First-principles data

rev-vdW-DF2 gives P absorbed interstitially just under the (111) surface of Ir (1.7 P atoms/nm², most stable site 2.15 to 4.3 Å deep) (remark: a host atom moved far off its site) a vibrational frequency of P in the fixed host (lowest of three modes) of 300 cm⁻¹, a vibrational frequency of P in the fixed host (middle of three modes) of 321 cm⁻¹ and a vibrational frequency of P in the fixed host (highest of three modes) of 499 cm⁻¹.

rev-vdW-DF2 predicts that interstitial phosphorus just below the silicon-terminated (111) surface of CoSi$_2$ (2.0 P atoms/nm², most stable site 2.58 to 5.16 Å deep) (remark: metastable, as a structure with a displaced host atom lies over 1 eV lower) has a vibrational frequency of P in the fixed host (lowest of three modes) of 305 cm⁻¹, a vibrational frequency of P in the fixed host (middle of three modes) of 318 cm⁻¹ and a vibrational frequency of P in the fixed host (highest of three modes) of 345 cm⁻¹.

rev-vdW-DF2 gives subsurface interstitial P under the Al/Sc-terminated Al3Sc(111) surface (1.1 P atoms/nm², most stable site 2.15 to 4.3 Å deep) (remark: a host atom moved far off its site; metastable, as a structure with a displaced host atom lies over 1 eV lower) a vibrational frequency of P in the fixed host (lowest of three modes) of 234 cm⁻¹, a vibrational frequency of P in the fixed host (middle of three modes) of 235 cm⁻¹ and a vibrational frequency of P in the fixed host (highest of three modes) of 356 cm⁻¹.

rev-vdW-DF2 gives the transition state for diffusion of P into the Al-terminated γ-TiAl(110) surface (indices of the four-atom cell, 1.5 P atoms/nm², between its most stable site up to 2.15 Å deep and that 2.15 to 5 Å deep) (remark: a whole plane shifted sideways, so it may depend on the slab's size) a vibrational frequency of P in the fixed host (lower of two modes across the path) of 267 cm⁻¹ and a vibrational frequency of P in the fixed host (higher of two modes across the path) of 526 cm⁻¹.

rev-vdW-DF2 predicts that interstitial P in the subsurface of Ni/Si-terminated NiSi(111) (axes b < a < c, 1.3 P atoms/nm², most stable site 2.15 to 4.3 Å deep) (remark: metastable, as a structure with a displaced host atom lies over 1 eV lower) has a vibrational frequency of P in the fixed host (lowest of three modes) of 253 cm⁻¹, a vibrational frequency of P in the fixed host (middle of three modes) of 338 cm⁻¹ and a vibrational frequency of P in the fixed host (highest of three modes) of 372 cm⁻¹.